Calculated properties

Formula & Symmetry & Case & Functional & Remark & ε$_{zz}$ (z normal to the (0001) plane) [%] \\
\hline
alpha-AlLiO$_{2}$ & - & -1.2% biaxial strain in the (0001) plane & DFT-PBEsol & - & 0.295 \\
hexagonal Mo$_{3}$TiS$_{8}$ & P-6m2, hexagonal & -3% biaxial strain in the (0001) plane & r2SCAN+D3(BJ) & - & 1.155 \\
1T-HfSe$_{2}$ & - & +3% biaxial strain in the (0001) plane & PBE+D3(BJ) & - & -1.276 \\
Cd4Ca4As3PCl4 & P-6m2 & +0.5% biaxial strain in the (0001) plane & DFT-PBE & - & -0.120 \\
trigonal Sn$_{2}$GeTe$_{3}$ & P-3m1, trigonal & +1% biaxial strain in the (0001) plane & DFT-PBEsol & - & -1.005 \\
In3Te4 & R-3m & +0.8% biaxial strain in the (0001) plane & PBE+D3(BJ) & - & -0.912 \\
trigonal Al$_{2}$GaN$_{3}$ & P-3m1, trigonal & +1.2% biaxial strain in the (0001) plane & DFT-PBE & - & -0.275 \\
rhombohedral Sb & R-3m, rhombohedral & -2.4% biaxial strain in the (0001) plane & DFT-PBEsol & - & 2.789 \\
Au3AgIn & P3m1 & +2% biaxial strain in the (0001) plane & DFT (LDA) & - & -1.684 \\
rhombohedral AlCr$_{2}$VO$_{6}$ & R3, rhombohedral & -2% biaxial strain in the (0001) plane & DFT-PBE & not the ground state & 1.812 \\
rhombohedral NbTa$_{2}$TiC$_{4}$ & R3m, rhombohedral & -1% biaxial strain in the (0001) plane & DFT-PBEsol & - & 0.676 \\
trigonal ZrHf$_{2}$Se$_{6}$ & P-3m1, trigonal & +2.4% biaxial strain in the (0001) plane & PBE+D3(BJ) & - & -0.976 \\
ilmenite-type SnMnO$_{3}$ & - & -1.5% biaxial strain in the (0001) plane & DFT-PBE & - & 1.535 \\
trigonal Al$_{2}$Nb$_{3}$TiC$_{2}$ & P-3m1, trigonal & -2% biaxial strain in the (0001) plane & DFT-PBE & - & 1.404 \\
trigonal ordered TiSe$_{1.5}$Te$_{0.5}$ & P3m1, trigonal & +1% biaxial strain in the (0001) plane & PBE+D3(BJ) & - & -0.790 \\
wurtzite GaSb & - & +1.2% biaxial strain in the (0001) plane & DFT-PBEsol & - & -0.485 \\
rhombohedral Cd$_{4}$S$_{2}$SeTe & R3m, rhombohedral & +1% biaxial strain in the (0001) plane & DFT-PBEsol & - & -0.889 \\
Co4SiGe3 & R3 & +3% biaxial strain in the (0001) plane & DFT-PBE & - & -1.768 \\
rhombohedral GaAgNi$_{8}$Zr$_{2}$ & R3m, rhombohedral & -3% biaxial strain in the (0001) plane & DFT-PBE & - & 2.649 \\
rhombohedral HfSiC$_{2}$ & R3m, rhombohedral & -1.5% biaxial strain in the (0001) plane & DFT-PBEsol & - & 0.782 \\
trigonal Zn$_{3}$S$_{2}$Te & P3m1, trigonal & -2% biaxial strain in the (0001) plane & DFT (LDA) & - & 1.300 \\
hexagonal In$_{2}$Zn$_{2}$O$_{5}$ & P6$_{3}$/mmc, hexagonal & +2% biaxial strain in the (0001) plane & DFT-PBEsol & - & -1.722 \\
rhombohedral Hf$_{5}$CN$_{4}$ & R-3m, rhombohedral & +0.75% biaxial strain in the (0001) plane & DFT (LDA) & - & -0.587 \\
hexagonal MoZrLi$_{2}$O$_{4}$ & P-6m2, hexagonal & -3% biaxial strain in the (0001) plane & DFT-PBEsol & doubtful & 1.702 \\